Simulation summary

With HSE06-D3(BJ)//r2SCAN+rVV10 with a CCSD(T) cluster correction, we obtain for the reaction O-H* + POCl3 → O-POCl2* + HCl (first ligand exchange) on α-cristobalite SiO2(101) at a hydroxyl coverage of 4.9 nm⁻² (one OH per silanol Si) (calculated in a cell of 1.63 square nanometers) (remark: r2SCAN+rVV10 missed its lab check on barriers) a reaction barrier with respect to the adsorbed initial state of 1.74 eV, a TS energy relative to isolated reactants of 1.01 eV and an E(TS) − E(adsorbed products) of 2.45 eV.